Calculated properties

the Σ83 (119)[1-10] symmetric tilt grain boundary in fluorite NiSi2 | r²SCAN | nearest-neighbor Ni-Ni distance (shortest): 2.36 Å | minimum Ni-Si internuclear distance: 2.22 Å | nearest-neighbor Si-Si distance (shortest): 2.32 Å
NiSi (space group Pnma), MnP prototype, b < a < c setting, [001] tensile loading, other stresses relaxed to zero | r²SCAN | smallest nickel–nickel separation at maximum stress between atoms that were neighbours at zero strain: 2.65 Å | largest separation of initially neighboring nickel atoms at the highest stress reached: 2.98 Å | shortest interatomic distance d(Ni–Si) at the highest stress for pairs that were neighbours before straining: 2.33 Å | largest separation of initially neighbouring nickel and silicon atoms at the highest stress reached: 2.46 Å | smallest silicon–silicon separation at maximum stress between atoms that were neighbours at zero strain: 2.59 Å | largest separation of initially neighboring silicon atoms at the highest stress reached: 2.59 Å
Σ9 (221) symmetric tilt grain boundary about the [1-10] axis in CsCl-type NiAl with Ni in place of Al, with 4.06 solute atoms per square nanometre | r²SCAN (remark: a lower structure may exist) | nearest-neighbor Ni-Ni distance (shortest): 2.34 Å | minimum Ni-Al internuclear distance: 2.39 Å | Bader charge on the nickel solute: -0.60 e | additional expansion perpendicular to the boundary plane vs. the clean boundary: -0.14 Å